Computed values

According to HSE06, Sr$_{2}$Cd$_{2}$SbAsF$_{2}$ (space group No. 51) (carriers: holes) (remark: or more) has a HSE06 hole effective mass along the heaviest direction of 50 m_0.